PBEsol+D3(BJ) run on Cd1 S5 Se1 Zn5 (P3m1) (remark: doubtful: it includes the strain energy of another functional's geometry) finished: ΔEf = -0.77 eV atom⁻¹
DD-RSH-CAM run on CsK2RbAu2P2 (Pm), +2% biaxial strain in the (001) plane finished: calculated VBM–CBM gap = 1.95 eV
PET-OMAD-S (machine-learned potential) run on Nb1 Ru2 Ti1 (Fm-3m) (remark: without LO-TO splitting) finished: ω_max(Γ) = 238 cm⁻¹
PET-OMat-S (machine-learned potential) run on Ga1 Ru1 Ti1 (P-62m) finished: elastic stiffness c44 = 87.09 GPa, VRH Poisson's ratio = 0.349, isotropic aggregate VP = 5.512 km s⁻¹, isotropic aggregate VS = 2.651 km s⁻¹, Debye characteristic temperature from elastic data = 360.3 K
r2SCAN run on Cr1 Nb1 O6 Sr2 (C2/m), under uniaxial strain of +3% in the [010] direction (remark: not the ground state; without LO-TO splitting) finished: ω_max(Γ) = 817 cm⁻¹
SCAN run on Ni1 Si1 Zr1 (P4/nmm) finished: ΔEf = -0.92 eV atom⁻¹
HSE12 run on Al1 In1 Zr4 (P-6m2) finished: DOS within ~0.2 eV of EF = 0.698 states/eV per atom, arithmetic mean of the Voigt and Reuss shear moduli = 57.76 GPa, E_VRH = 147.3 GPa, elastic stiffness c11 = 189.6 GPa, elastic stiffness c12 = 102.0 GPa, elastic stiffness c13 = 49.69 GPa
PBEsol+D3 run on La1 Li1 Te2 (R-3m) finished: average electron effective mass = 0.33 m_0